According to r²SCAN, calcium orthostannate [Pbam] (at 3 GPa) has a theoretical minimum direct band gap of 3.639 eV. Measurements on Ca2SnO4 (Pbam) at ambient pressure find a band gap of 5.05 eV.
According to rSCAN, Ga3AlAsSb3 [Pmm2] (+2.4% biaxial strain in the (100) plane) (remark: doubtful: the gap is so narrow that the bands may be crossed or inverted) has a theoretical minimum direct band gap of 0.210 eV.
According to M06-HF, indium monoxide [I4/mmm] (at 4 GPa) has a theoretical minimum direct band gap of 8.199 eV.
At the SCAN level, sodium aluminum hydride (Na$_2$AlH$_5$) [P4/mmm] shows a theoretical minimum direct band gap of 2.666 eV.
According to r2SCAN+rVV10, 1T-hafnium disulfide (+1.5% biaxial strain in the (0001) plane) has a theoretical minimum direct band gap of 2.162 eV.
At the HSE level, Au$_2$HgSiS$_3$Se [Cm] shows a theoretical minimum direct band gap of 1.569 eV.
According to r2SCAN0, Be$_2$Zn$_3$SSe$_4$ [R3m] (at 2 GPa) has a theoretical minimum direct band gap of 4.201 eV.
At the HSE level, zinc aluminum tin nitride (ZnAl$_2$SnN$_4$) [I-4] shows a theoretical minimum direct band gap of 3.038 eV.
According to HSE, gold gallium selenide (AuGaSe$_2$) [I-42d] has a theoretical minimum direct band gap of 0.252 eV.
At the HSE level, CsHHfF$_6$ [P1] (on the lattice of TlHHfF6) shows a theoretical minimum direct band gap of 9.151 eV.
According to AM05, magnesium aluminate [R3m] has a theoretical minimum direct band gap of 4.672 eV.
According to r2SCAN+rVV10, BS [R3m] has a theoretical minimum direct band gap of 3.451 eV.
According to evGW0@PBEsol, Na2PbCdCl6 [R3] (+1% uniaxial strain along [1-100]) has a theoretical minimum direct band gap of 5.839 eV.
At the HSE level, TlSrFCl$_2$ [P2$_1$/m] (on the lattice of TlCdFCl2) shows a theoretical minimum direct band gap of 5.297 eV.
According to SCAN0, Cs$_2$Na$_2$SeTe [P4mm] has a theoretical minimum direct band gap of 3.812 eV.
According to HSE, TiIrP [F-43m] (at 2 GPa) has a theoretical minimum direct band gap of 2.350 eV.
At the HSE level, Cd$_4$HgSeTe$_4$ [I-4] (-2.4% uniaxial strain along [110]) shows a theoretical minimum direct band gap of 1.077 eV, a strain energy E$_s$ of 2.101 meV/atom and a σ (uniaxial, tension positive) of -0.804 GPa.
At the M06-HF level, rock-salt magnesium selenide (+4.5% biaxial strain in the (110) plane) shows a theoretical minimum direct band gap of 7.293 eV. Experimentally, unstrained MgSe (zinc blende, F-43m) has a band gap of 4.05 eV (300 K).
At the evGW@r2SCAN level, Cs$_2$SiCl$_6$ [Fm-3m] shows a theoretical minimum direct band gap of 7.278 eV.
According to HSE, MgTiIrIn intermetallic [F-43m] has a theoretical minimum direct band gap of 1.653 eV.
At the GGA-PBEsol level, As2O3 [P31c] (at 2.5 GPa) shows a theoretical minimum direct band gap of 2.563 eV. When As2O3 (monoclinic, P21/c) at ambient pressure is measured, the band gap is 4.0 eV.
According to GGA-PBEsol, Ge$_5$Si [P3m1] (+1.6% uniaxial strain along [0001]) has a theoretical minimum direct band gap of 0.193 eV.
At the GGA-PBEsol level, RbGeH$_2$ [C2] shows a theoretical minimum direct band gap of 2.063 eV.
At the SCAN level, lithium iridium sulfide (LiIrS$_2$) [R-3m] shows a theoretical minimum direct band gap of 1.572 eV.
According to GGA-PBEsol, 21R-silicon carbide (+2.4% uniaxial strain along [1-100]) has a theoretical minimum direct band gap of 2.764 eV. Experimentally, unstrained SiC (3C, F-43m) has a smallest direct gap of 6.0 eV (298 K).
At the DD-RSH-CAM level, SrYAgSSe2 [Cmcm] (on the lattice of BaYAgSSe2) shows a theoretical minimum direct band gap of 3.189 eV.
According to HSE, GeSi$_3$ [P-4m2] (+1.5% biaxial strain in the (001) plane) has a theoretical minimum direct band gap of 1.035 eV.
At the HSE level, Ga$_3$AlAs$_2$Sb$_2$ [Pmm2] shows a theoretical minimum direct band gap of 0.809 eV, a m$_h$* (harmonic average over directions) of 0.126 m0, a polycrystalline shear modulus in the Voigt-Reuss-Hill approximation of 39.47 GPa, a VRH Young's modulus of 97.76 GPa, a Poisson's ratio (Voigt–Reuss–Hill average) of 0.238 and a Vickers hardness (empirical model) of 5.960 GPa.
According to TASK, chalcopyrite ZnSnP2 [I-42d] (+2% biaxial strain in the (001) plane) has a theoretical minimum direct band gap of 1.696 eV. In the lab, unstrained ZnSnP2 (chalcopyrite, I-42d) shows a band gap of 1.45 eV.
At the HSE level, GeSi$_5$N$_8$ [F-43m] (-0.8% uniaxial strain along [111]) shows a theoretical minimum direct band gap of 4.811 eV, a strain energy E$_s$ of 1.272 meV/atom and a σ (uniaxial, tension positive) of -6.061 GPa.
According to GW (G₀W₀@HSE06), CdPb$_3$S$_3$Se [Pmmm] has a theoretical minimum direct band gap of 0.832 eV.
According to evGW0@r2SCAN, SiGe [Imm2] (-0.8% biaxial strain in the (001) plane) has a theoretical minimum direct band gap of 0.887 eV.